Calculated properties

## ordered AlP$_{0.6}$As$_{0.4}$ in Cm
PBEsol results
remark: doubtful
effective mass of electrons: 0.32 m0

## cubic SrTiO3 in Pm-3m, -1% uniaxial strain along [001]
PET-OMAD-S (machine-learned potential) results
total energy per atom referenced to zero strain: 1.097 meV per atom
σ (uniaxial, tension positive): -3.019 GPa